| Compound | Symmetry | Functional | V/N [Å3/atom] |
|---|---|---|---|
| monoclinic TaMoTe$_{4}$ | Pm | r2SCAN+rVV10 | 26 |